First-principles data

PBEsol+DMFT gives Tl2CrFCl3 (Immm) a largest lasting magnetic moment of any d shell in the paramagnetic regime of 3.921 μ_B and a largest instantaneous d-shell magnetic moment of 3.959 μ_B. PBEsol+DMFT gives LaFe2Ga (P63/mmc) a largest lasting magnetic moment of any d shell in the paramagnetic regime of 1.567 μ_B, a largest instantaneous d-shell magnetic moment of 2.243 μ_B and a QP mass enhancement of 3.642. PBEsol+DMFT gives ordered TaW0.5Mo0.5N2 (P3m1) a largest lasting magnetic moment of any d shell in the paramagnetic regime of 0.062 μ_B, a largest instantaneous d-shell magnetic moment of 1.651 μ_B and a QP mass enhancement of 1.053. PBEsol+DMFT gives Mg2Ni10As3P (C2) a largest lasting magnetic moment of any d shell in the paramagnetic regime of 0.103 μ_B, a largest instantaneous d-shell magnetic moment of 0.993 μ_B and a QP mass enhancement of 1.365. PBEsol+DMFT predicts that ScFe2Ga4 (I4/mmm) (at 2 gigapascals) has a largest lasting magnetic moment of any d shell in the paramagnetic regime of 1.246 μ_B, a largest instantaneous d-shell magnetic moment of 2.059 μ_B and a QP mass enhancement of 3.011. PBEsol+DMFT gives TaV2S3Se3 (Cm) a largest lasting magnetic moment of any d shell in the paramagnetic regime of 0.692 μ_B, a largest instantaneous d-shell magnetic moment of 1.897 μ_B and a QP mass enhancement of 1.593. PBEsol+DMFT gives Na2LiFeH6 (Fm-3m) a largest lasting magnetic moment of any d shell in the paramagnetic regime of 1.134 μ_B and a largest instantaneous d-shell magnetic moment of 1.629 μ_B. PBEsol+DMFT predicts that Fe2Pt (P-3m1) (at 20 gigapascals) has a largest lasting magnetic moment of any d shell in the paramagnetic regime of 2.342 μ_B and a largest instantaneous d-shell magnetic moment of 2.622 μ_B. PBEsol+DMFT predicts that Mn6BGe2 (P-62m) (+1.5% uniaxial strain along [11-20]) has a largest lasting magnetic moment of any d shell in the paramagnetic regime of 2.920 μ_B and a largest instantaneous d-shell magnetic moment of 3.232 μ_B. PBEsol+DMFT gives L12 TiCo3 (uniaxial [111] strain of +2.4%) a largest lasting magnetic moment of any d shell in the paramagnetic regime of 0.353 μ_B, a largest instantaneous d-shell magnetic moment of 1.616 μ_B and a QP mass enhancement of 1.660. PBEsol+DMFT gives NaLi2Rh3O6 (R-3) a largest lasting magnetic moment of any d shell in the paramagnetic regime of 0.034 μ_B and a largest instantaneous d-shell magnetic moment of 0.985 μ_B. PBEsol+DMFT gives Co2Ga2Ge (P-3m1) (-1% biaxial strain parallel to (0001)) a largest lasting magnetic moment of any d shell in the paramagnetic regime of 0.151 μ_B, a largest instantaneous d-shell magnetic moment of 1.355 μ_B and a QP mass enhancement of 1.325. PBEsol+DMFT gives γ-Nb4N3 (I4/mmm) a largest lasting magnetic moment of any d shell in the paramagnetic regime of 0.088 μ_B, a largest instantaneous d-shell magnetic moment of 1.630 μ_B and a QP mass enhancement of 1.100. PBEsol+DMFT predicts that Ta6TiV3Ag2 (I4mm) has a largest lasting magnetic moment of any d shell in the paramagnetic regime of 0.370 μ_B, a largest instantaneous d-shell magnetic moment of 1.863 μ_B and a QP mass enhancement of 1.137. PBEsol+DMFT gives Ba2CuFeO3S (P4/nmm) a largest lasting magnetic moment of any d shell in the paramagnetic regime of 4.653 μ_B and a largest instantaneous d-shell magnetic moment of 4.685 μ_B. PBEsol+DMFT gives Cu2NiSn (P4/mmm) a largest lasting magnetic moment of any d shell in the paramagnetic regime of 0.060 μ_B, a largest instantaneous d-shell magnetic moment of 0.938 μ_B and a QP mass enhancement of 1.172. PBEsol+DMFT predicts that HfNi7 (P-6m2) ([1-100]–[0001] shear strain: +2.4%) has a largest lasting magnetic moment of any d shell in the paramagnetic regime of 0.274 μ_B, a largest instantaneous d-shell magnetic moment of 1.048 μ_B and a QP mass enhancement of 1.786. PBEsol+DMFT gives AuCo2InSn4 (P-3m1) a largest lasting magnetic moment of any d shell in the paramagnetic regime of 0.207 μ_B, a largest instantaneous d-shell magnetic moment of 1.367 μ_B and a QP mass enhancement of 1.296. PBEsol+DMFT predicts that Co3PdSe4S4 (C2/m) has a largest lasting magnetic moment of any d shell in the paramagnetic regime of 0.163 μ_B, a largest instantaneous d-shell magnetic moment of 1.369 μ_B and a QP mass enhancement of 1.156. PBEsol+DMFT predicts that MnRu2Co3 (C2/m) has a largest lasting magnetic moment of any d shell in the paramagnetic regime of 1.193 μ_B, a largest instantaneous d-shell magnetic moment of 2.386 μ_B and a QP mass enhancement of 1.772. PBEsol+DMFT gives MgMn2PbO6 (R3) a largest lasting magnetic moment of any d shell in the paramagnetic regime of 2.952 μ_B and a largest instantaneous d-shell magnetic moment of 3.149 μ_B. PBEsol+DMFT gives Mn2AlAu (P4/mmm) (at the lattice parameters of Mn2AlZn) a largest lasting magnetic moment of any d shell in the paramagnetic regime of 2.508 μ_B and a largest instantaneous d-shell magnetic moment of 2.949 μ_B. PBEsol+DMFT gives V2ReS3Se3 (Cm) a largest lasting magnetic moment of any d shell in the paramagnetic regime of 0.398 μ_B, a largest instantaneous d-shell magnetic moment of 1.821 μ_B and a QP mass enhancement of 1.416. PBEsol+DMFT predicts that VMnAl2 (P4/mmm) (-1.5% biaxial strain parallel to (001)) has a largest lasting magnetic moment of any d shell in the paramagnetic regime of 2.380 μ_B and a largest instantaneous d-shell magnetic moment of 2.828 μ_B.